Computed values

Within PBEsol at r2SCAN's lattice, the (B_Si + V_N) complex in sinoite (Si2N2O) (q = 0, point group C1) is found to have a d(B–O) at the defect of 1.385 Å.
A B atom (bonded to 3 O) of gaseous trimethoxyborane (B(OMe)3) (isolated molecule) was studied in r2SCAN+rVV10, where its length of the B–O bond equals 1.36 Å.